When S on O's site near the interface of amorphous HfO2 on monolayer WS2 (3.0 Å into the amorphous HfO2 from interface 1, at a site bonded to 3 Hf) is calculated with r2SCAN+rVV10 (remark: one site in one model; one charge is only metastable; includes a wider rearrangement of the stack; the same calculation in HSE06 missed its lab check), the CTL (+1/0) referenced to the VBM of single-layer WS<sub>2</sub> is -0.34 eV.